Q: What does DFT (r2SCAN) give for a neutral Ge_i center in AlCa2Ge4Pt3 (P-4m2) (supercell of 30 atoms)?
A: The maximum atomic displacement in the host lattice is 1.062 Å.

Task: estimate the TM result for the Co3Pd (100) surface (I4/mmm) (3.6 Å thin film).
Answer: electron work function 4.71 eV

Q: What does DFT (r2SCAN) give for C4RuSr3 (C2/m)?
A: The DOS within ~0.2 eV of E_F is 0.135 states/eV per atom.

Q: What does HSE12s give for Al4CoGd2Ge2 (I4/mmm)?
A: The calculated energy band gap is 0.00 eV.

Q: What does DFT (r2SCAN) give for a neutral Ge_Si center (site 3 of 6) in CGe7Si8 (Cm) (supercell of 32 atoms)?
A: The calculated HOMO-LUMO energy gap ΔE_HL is 0.000 eV.

Q: What does HSE06+D3 give for a free-standing 2D crystal of Re2SSe2Te (P-1) (2-layer-thick film)?
A: The calculated minimum direct energy gap is 1.920 eV.

Task: estimate the rev-vdW-DF2 result for a neutral Zr_Pb center in Pb3SbZr5 (P63/mcm) (36-atom cell, chemical potentials of the pure elements) (remark: doubtful: it includes the strain energy of another functional's geometry).
Answer: E_f 1.44 eV

Task: estimate the PET-OMat-S (machine-learned potential) result for an In_Sn center in Ag6SbSn (P4/mmm) (1/4 substitution).
Answer: substitution energy E_sub -0.13 eV